β-Si3N4(0001) surface with 6.0 NH2/nm² and 6.0 NH/nm², reaction N-H* + SiMe3(NHSiMe3) → N-SiMe3* + SiMe3(NH2) (first ligand exchange), periodic surface cell, 1.50 nm²
functional: r²SCAN+rVV10
TS distance between the H and N atoms that become bonded: 1.10 Å
TS distance between the Si and N atoms that become bonded: 2.29 Å
TS bond length of the N–H bond that is cleaved: 1.65 Å
TS bond length of the Si–N bond that is cleaved: 1.91 Å
lower bound on the imaginary frequency of the transition state: 257 1/cm

Ir(111) with adsorbed SiBr4 and no other surface species or termination layer, 0.98 intact molecules per nm²
functional: r²SCAN+rVV10
remark: this method missed its lab check; at best metastable, as a reacted form is lower in r2SCAN+rVV10
adsorption energy, negative when adsorption is favourable: -2.03 eV